Computed values

Task: estimate the DFT-r2SCAN result for a free-standing 1.09 nm thick (110) film of Ir (#225) (slab of 8 atomic layers, ordered O adlayer (9.5 atoms/nm²) on the top surface, 300 K, transport along [1-10], projected onto atomic spheres).
Answer: share of the ballistic conductance (layer 6 from the top) 8.8 %, share of the ballistic conductance (layer 7 from the top) 12.8 % and share of the ballistic conductance (layer 8 from the top) 16.6 %

Q: What does DFT-r2SCAN give for a free-standing 1.24 nm thick (111) film of NiSi2 (#225) (12 atomic layers thick, terminated on each side by Si 0.78 Å above the next Ni plane before relaxation, ordered top-side Cl adsorption at 8×10¹⁴ atoms/cm², [10-1] transport at 300 K, resolved by projection onto atom-centered spheres)?
A: The share of the ballistic conductance (layer 6 from the top, Si) is 3.0 %, the share of the ballistic conductance (layer 7 from the top, Si) is 4.8 %, the share of the ballistic conductance (layer 8 from the top, Ni) is 12.7 %, the share of the ballistic conductance (layer 9 from the top, Si) is 3.8 %, the share of the ballistic conductance (layer 10 from the top, Si) is 3.3 % and the share of the ballistic conductance (layer 11 from the top, Ni) is 19.9 %.